formula	case	method	remark	result
rupture of the Si–O bond of the HSQ model compound SiH(OH)2–OSiH3 by the combined action of HF and H3O⁺ in aqueous media	3 further explicit waters, etchant at 1 mol/L, its parts already together, associative path	DLPNO-CCSD(T)/CBS//B3LYP-D4 plus ωB97M-V/SMD solvation	this method missed its lab check; the change with temperature is unreliable	log10 of the Eyring rate per bond in s⁻¹ (80 °C, 1 mol/L of preassociated etchant) 1.8
rupture of the Ge–H bond in GeH2(GeH3)-H (a cluster representing germanium) on reaction with OH⁻ in aqueous medium	3 further explicit waters, etchant at 1 mol/L, direct path with no adduct	DLPNO-CCSD(T)/CBS//B3LYP-D4 plus ωB97M-V/SMD solvation	this method missed its lab check; the change with temperature is unreliable; rough, as its top isn't a saddle; ωB97M-V's barriers for Ge and SiGe are far above those from measured etch rates	log10 of the Eyring rate per bond in s⁻¹ (80 °C, 1 mol/L of etchant) -9.0
the aqueous cleavage of the Si-Si bond of SiH(SiH3)2-SiH3 (a cluster model of silicon) by water (helped by HF)	3 further explicit waters, etchant at 1 mol/L, direct path with no adduct	ωB97M-V/C-PCM//B3LYP-D4	this method missed its lab check; the change with temperature is unreliable	log10 of the Eyring rate per bond in s⁻¹ (80 °C, 1 mol/L of etchant) -13.3
aqueous cleavage of the Si-Si bond of SiF-Si at a corner of a ten-atom cage cut from silicon and capped with H, as on a (111) face (a cluster model of silicon) by F⁻	3 further explicit waters, etchant at 1 mol/L, associative path	ωB97M-V/C-PCM//B3LYP-D4	this method missed its lab check; the change with temperature is unreliable; rough, as its top isn't a saddle; B3LYP-D4 and ωB97M-V disagree, so the saddle may be misplaced	log10 of the Eyring rate per bond in s⁻¹ (80 °C, 1 mol/L of etchant) 1.5